formula  space group  case  theory  result
Rb4In2O3  No. 12  -  HSE06  calculated Eg 1.4 eV
BaRu2Sb2  No. 139  -  r²SCAN+rVV10  total magnetic moment per atom 0.0 μB/atom
Pb2HgF6  No. 71  -  r2SCAN  D_calc 8.30 g/cm3; E_hull (compound itself excluded from the hull) 0 meV atom⁻¹; energy of cohesion 3.51 eV per atom
B-doped Si (10^19.4 cm⁻³) grown at 1200 °C  -  -  HSE (25% exact exchange in Si, 33% in Ge) defect energies with mass action  log₁₀ of the hole density in cm⁻³ 19.40; thermodynamic supersaturation -0.131 eV
(1 1 0) Os2ZrAl surface  No. 225  -  r2SCAN  vacuum work function 4.6 eV
Hf2CoGa8  No. 123  -  BEEF-vdW  average volume per atom 17 Å³ per atom
Si: the Si(001) surface with 1 Ge, 1 P and 3 H added, structure e02e2a  -  -  r2SCAN  energy difference ΔE with respect to the starting configuration -0.60 eV
Mo3B2S9  P-62m  (10-12) surface  r²SCAN+rVV10  surface energy per unit area 1.1 J/m²